{"compound": "borophosphosilicate glass with three B and two P to 14 Si (modelled as Si28B6P4O75)", "system": "reaction Si-O + CH3OH → Si-OCH3 + H-O of one molecule with one Si-O bond, at one 1.6 Å bond picked as typical, with the attacked Si bonded to 4 O, and the leaving O to 2 Si at an angle of 138° to the bond", "method": "r²SCAN+rVV10", "remark": "barely checked against measurements; the glass is a bond-switching model; probably about 0.2 eV too low, to judge by coupled cluster on molecules; a higher saddle may lie on the way", "transition-state energy relative to the gas-phase molecule and pristine glass [eV]": 1.68, "barrier height from the molecule's lowest-energy configuration adjacent to the bond [eV]": 1.59}
{"compound": "GeSe in the amorphous state", "system": "reaction Ge-Ge + H2S → Ge-SH + H-Ge of one molecule with one Ge-Ge bond, at a representative 2.6 Å bond whose attacked Ge binds 3 Se and 1 Ge and whose leaving Ge binds 2 Se and 1 Ge at 94° and 103° to the bond", "method": "r²SCAN+rVV10", "remark": "barely checked against measurements; a learned potential made the glass; probably about 0.2 eV too low, to judge by coupled cluster on molecules; the attacked bond doesn't fully break", "transition-state energy relative to the gas-phase molecule and pristine glass [eV]": 1.88}